| compound | symmetry | system | method | net magnetic moment μ [μ_B/atom] |
|---|---|---|---|---|
| VSb3Se8 | R-3m | sheet, 2 layers | r2SCAN+D3(BJ) | 0.16 |